zinc-blende GaAs [F-43m], B on Ga's site next to Sn on Ga's site, charge +1 by r²SCAN => Bader partial charge q on one arsenic atom lying 1.4 Å from the defect center -0.53 e, q$_{Bader}$(As) averaged over 2 atoms 2.9 Å from the defect center -0.53 e, q$_{Bader}$(As) averaged over 2 atoms 3.3 Å from the defect center -0.66 e, Bader partial charge q on one gallium atom lying 3.4 Å from the defect center 0.66 e, Bader partial charge q on one arsenic atom lying 3.9 Å from the defect center -0.53 e, q$_{Bader}$(Ga) averaged over 2 atoms 4.4 Å from the defect center 0.66 e